Computed values

With r2SCAN+U, we obtain for Mn₃O₂F₆ (No. 7) a net magnetization of 1.0 Bohr magnetons per atom.

With r2SCAN+U, we obtain for Fr₃CrF₆ (No. 225) a net magnetization of 0.3 Bohr magnetons per atom.

With r2SCAN, we obtain for BaSrCa₂Pt (No. 123) a net magnetization of 0.1 Bohr magnetons per atom.

With r2SCAN+U, we obtain for Ba₂FeScO₅ (No. 11) a net magnetization of 0.0 Bohr magnetons per atom.